## CsLiI2 (P4/nmm)
hybrid DFT (HSE06) results
volume: 42 Å³ per atom

## Y2NBi (P4/nmm), -2% biaxial strain in the (110) plane
AM05 results
volume: 22 Å³ per atom